DFT results

At the HSE06 + SOC level, Ba₄Au₂AsP [P2/m] shows a σ/τ (undoped, 600 K) of 0.0017 ×10¹⁸ per Ω m s and a σ/τ (undoped, 900 K) of 0.066 ×10¹⁸ per Ω m s. At the r²SCAN level, C15 EuPt₂ shows a root-mean-square displacement of Eu along one axis at 298 K of 0.088 angstrom and a root-mean-square displacement of Pt along one axis at 298 K of 0.077 angstrom. According to r2SCAN+rVV10, PbTe₂ [Pa-3] (T/K = 300) has a percentage ratio of third-order to harmonic forces under classical thermal sampling of 28, a percentage contribution of four-phonon processes to the scattering of heat-carrying phonons of 17 and a percentage of lattice thermal conductivity from wave-like tunnelling of 37. According to r2SCAN+rVV10, selenium disulfide (SeS₂) [C2] (remark: has imaginary modes) has a min. phonon freq. (imag. as negative) of -25 cm⁻¹ and an ω_max of 447 cm⁻¹. At the r2SCAN + SOC level, electrons in Ti(IO3)4 [P-1] shows a maximum PF/τ at 300 K with a Seebeck coefficient of at least 100 μV/K in magnitude of 4.7 ×10¹⁰ W/(m K² s). According to r2SCAN + SOC, CrB-type strontium monogermanide (remark: The undoped crystal's own electrons and holes change the coefficient by 10 μV/K or more up to 10²¹ per cm³ at 300 K, up to 10²¹ at 600 K and up to 10²¹ at 900 K, and the second set's often at heavier doping and lower temperature too. Those values, of which some even have their sign reversed, hang on the overlap, and on giving electrons and holes the same relaxation time. r2SCAN can close a real gap) has a relaxation-time-normalized electrical conductivity of the undoped crystal parallel to the a axis at 300 K of 130 ×10¹⁸ per Ω m s, a relaxation-time-normalized electrical conductivity of the undoped crystal parallel to the a axis at 600 K of 130 ×10¹⁸ per Ω m s, a relaxation-time-normalized electrical conductivity of the undoped crystal parallel to the a axis at 900 K of 130 ×10¹⁸ per Ω m s, a σb/τ (undoped, 300 K) of 47 ×10¹⁸ per Ω m s, a σb/τ (undoped, 600 K) of 48 ×10¹⁸ per Ω m s and a σb/τ (undoped, 900 K) of 49 ×10¹⁸ per Ω m s. According to r²SCAN, CdAlIO₆ [P-31c] (T/K = 600) has an a-axis lattice thermal conductivity of a single 100 nm grain of 4.0 W/mK, an intragranular κ_lat along the b axis (grain size 100 nm) of 4.0 W/mK and a κL ∥ c (within one 100 nm grain) of 2.0 W/mK. At the r2SCAN+U level, Ca₂BiMnO₆ [Cmc2₁] shows an enthalpy of formation of -2.3 eV atom⁻¹. According to r²SCAN, La₃BeSbS₇ [P6₃] has a heat capacity per unit mass at constant volume and 298 K of 0.355 J/g·K. At the r²SCAN level, BaMo3O10 [P21/c] shows a powder SHG coefficient of 0.00 pm/V and a maximum second-order NLO coefficient d for co-polarized fundamental and SH waves of 0.00 pm/V. At the r2SCAN + SOC level, holes in C3H9Li2NO7S [P-1] (remark: The holes are so heavy that they may hop rather than move in bands, which the calculation assumes) shows a largest ratio of power factor to scattering time at 300 K of 1.6 ×10¹⁰ W/(m K² s), a largest ratio of power factor to scattering time at 600 K of 1.9 ×10¹⁰ W/(m K² s) and a largest ratio of power factor to scattering time at 900 K of 1.9 ×10¹⁰ W/(m K² s). At the r²SCAN level, ordered Ge₀.₁₂₅Si₀.₈₇₅ [P-43m] shows an εs of 12. According to r²SCAN, NbFeP [Pnma] has an electron–phonon coupling constant λ of 0.14, a partial λ of the lowest three phonon branches relative to λ_tot of 12 %, a Tc of 0.00 K, an anisotropic superconducting transition temperature of 0.00 K, an electronic heat capacity coefficient renormalised by electron-phonon coupling of 2.0 mJ/(K² mol of formula units) and a D(EF) including both spins of 0.25 per eV per atom. At the r2SCAN+U and HSE06 level, BiMoO₄ [Pnc2] shows an effective e33 along the optimum direction of 3.94 C m⁻², a largest longitudinal piezoelectric charge coefficient of 45.0 pC/N, a maximum piezoelectric strain constant in shear of 103 pC/N, an absolute value of the hydrostatic piezoelectric charge coefficient of 26.2 pC/N, a maximum longitudinal piezoelectric voltage coefficient of 85.1 mV m/N and a highest electromechanical coupling constant K² (thickness mode) of 25.2 %. According to r²SCAN, LiSr3OsO6 [R-3c] has a phonon free energy at 50 K of 55 meV atom⁻¹, a phonon free energy at 100 K of 53 meV atom⁻¹, a phonon free energy at 200 K of 41 meV atom⁻¹, a phonon free energy at 298 K of 21 meV atom⁻¹, a phonon free energy at 600 K of -78 meV atom⁻¹ and a phonon free energy at 1000 K of -266 meV atom⁻¹. At the r²SCAN level, the Ta 4f core level of Ta5B6 [Cmmm] (reference: tantalum, in space group 229) shows a binding energy below the Fermi energy of 22.91 eV, a BE shift of 1.31 eV, an initial-state shift of 1.07 eV and a screening correction to the initial-state core-level shift of 0.25 eV. According to r²SCAN, SrCuCrS3 [P21/m] (at 300 K) has a percentage ratio of third-order to harmonic forces under classical thermal sampling of 19, a percentage contribution of four-phonon processes to the scattering of heat-carrying phonons of 9 and a percentage of lattice thermal conductivity from wave-like tunnelling of 7. According to HSE06 + SOC, electrons in the conduction band of BaAs₂ [Pc] has a maximum PF/τ at 300 K with a Seebeck coefficient of at least 100 μV/K in magnitude of 3.4 ×10¹⁰ W/(m K² s) and a maximum PF/τ at 600 K with a Seebeck coefficient of at least 100 μV/K in magnitude of 12 ×10¹⁰ W/(m K² s). At the r2SCAN+U level, manganese(II,III) oxide (Mn₃O₄) [I4₁/amd] (T/K = 300) shows a percentage ratio of third-order to harmonic forces under classical thermal sampling of 17, a percentage contribution of four-phonon processes to the scattering of heat-carrying phonons of 5 and a percentage of lattice thermal conductivity from wave-like tunnelling of 4. At the HSE06 + SOC level, electrons in AlAsO4 [P3121] shows a thermopower at 600 K for a doping level of 1e+18 cm⁻³ of -491 μV/K, a thermopower at 600 K for a doping level of 1e+19 cm⁻³ of -296 μV/K and a thermopower at 600 K for a doping level of 1e+20 cm⁻³ of -123 μV/K. According to HSE06 + SOC, hole-type charge carriers in Hg₂ZnSe₃ [Cc] has a largest ratio of power factor to scattering time at 300 K of 6.4 ×10¹⁰ W/(m K² s), a largest ratio of power factor to scattering time at 600 K of 22 ×10¹⁰ W/(m K² s) and a largest ratio of power factor to scattering time at 900 K of 41 ×10¹⁰ W/(m K² s). At the r²SCAN level, GaAlAsP [R3m] shows a root-mean-square displacement of Ga along one axis at 0 K of 0.043 angstrom, a root-mean-square displacement of Al along one axis at 0 K of 0.051 angstrom, a root-mean-square displacement of As along one axis at 0 K of 0.040 angstrom and a root-mean-square displacement of P along one axis at 0 K of 0.047 angstrom. At the r2SCAN + SOC level, holes in Sn2(PO4)Cl [Ama2] shows a thermopower at 300 K for a doping level of 1e+18 cm⁻³ of 470 μV/K, a thermopower at 300 K for a doping level of 1e+19 cm⁻³ of 278 μV/K, a thermopower at 300 K for a doping level of 1e+20 cm⁻³ of 133 μV/K and a thermopower at 300 K for a doping level of 1e+21 cm⁻³ of 54 μV/K. According to r²SCAN, CaBi2O6 [P42/mnm] (at 300 K) has an a-axis lattice thermal conductivity of a single 100 nm grain of 5.9 W/mK, an intragranular κ_lat along the b axis (grain size 100 nm) of 5.9 W/mK and a κL ∥ c (within one 100 nm grain) of 4.5 W/mK. According to r2SCAN + SOC, Ca₂Ga₂Se₂S₃ [P-3m1] has an intrinsic Seebeck coefficient along the a axis at 900 K of -576 μV/K and a thermopower S (undoped, c direction, 900 K) of -697 μV/K. According to r²SCAN, Sm₂O₂(CN₂) [P-3m1] has an average LO phonon energy of 61 meV. At the r2SCAN+rVV10 level, ilmenite-type TlSbO3 [R-3] (at 600 K) shows an ω at 50% κph accumulation (100 nm grains) of 120 cm⁻¹ and an ω at 90% κph accumulation (100 nm grains) of 315 cm⁻¹. At the r²SCAN level, the O 1s core level of Ag2ZnSiO4 [Pc] (reference: IrO2, in space group 136) shows a core-electron binding energy (CEBE) measured from the VB top of 529.27 eV, a BE shift of -0.73 eV, an initial-state shift of -2.48 eV and a screening correction to the initial-state core-level shift of 1.76 eV. At the r²SCAN level, BiSiTe3 [P-31m] shows a hole polaron binding energy (Fröhlich model) of 16 meV and a binding energy Eb of the Frohlich electron polaron of 8 meV. According to r2SCAN+rVV10 and r2SCAN, RbNdTe₂ [R-3m] has a vibrational frequency with the highest IR intensity of 104 cm⁻¹, an integrated intensity of the strongest infrared absorption band of 553 km/mol, a sum of infrared (IR) band intensities of 663 km/mol and a maximum polar LO phonon wavenumber of 161 cm⁻¹. According to r²SCAN, rubidium hydrogen sulfate (RbHSO₄) [P2₁/c] has a square root of the a-axis mean-square displacement of S at 298 K of 0.133 angstrom, a r.m.s. amplitude of vibration of sulfur parallel to the b axis at 298 K of 0.128 angstrom, a root-mean-square displacement of sulfur along the c axis at 298 K of 0.136 angstrom, a square root of the a-axis mean-square displacement of O at 298 K of 0.179 angstrom, a r.m.s. amplitude of vibration of oxygen parallel to the b axis at 298 K of 0.179 angstrom and a root-mean-square displacement of oxygen along the c axis at 298 K of 0.184 angstrom. At the r2SCAN + SOC level, electrons in the conduction band of K₃NaP₂O₆F₂ [P-3m1] shows a largest ratio of power factor to scattering time at 300 K of 3.1 ×10¹⁰ W/(m K² s), a largest ratio of power factor to scattering time at 600 K of 8.5 ×10¹⁰ W/(m K² s) and a largest ratio of power factor to scattering time at 900 K of 16 ×10¹⁰ W/(m K² s).